monoclinic cadmium aluminum tin antimonide CdAl2SnSb4(010) in Cm, #8, 6.7 Å film by PET-MAD-S 1.6 (machine-learned potential) → surface energy σ 0.55 J m⁻²
orthorhombic Ga3P2As(010) in Imm2, #44, 17.8 Å film by SCAN (remark: doubtful: it includes the strain energy of another functional's geometry) → surface energy σ 0.91 J m⁻²
rhombohedral titanium tantalum silicide TiTaSi2(11-20) in R-3m, #166, 7.2 Å film by optB86b-vdW (remark: doubtful: it includes the strain energy of another functional's geometry) → surface energy σ 2.10 J m⁻²
TiSiGe in Fdd2, (100) surface, 6.1 Å film by DFT (LDA) → surface energy σ 2.24 J m⁻²